With ωB97M-V without VV10//ωB97X-D3(BJ), we obtain for gaseous Hf(OEt)4 (name: tetraethoxohafnium) a μ of 1.08 D.

Calculations on AlH(CH₃)* dissociation to Al(CH₃)* + H* on the (110) face of the γ phase of TiAl, Al-terminated with r2SCAN+rVV10//rev-vdW-DF2 (remark: the same calculation in rev-vdW-DF2 missed its lab check; no saddle, as the path falls straight to the products; the slab's lower magnetic state isn't used) yield an E_max(proposed path) − E(adsorbed reactant) of 0.06 eV.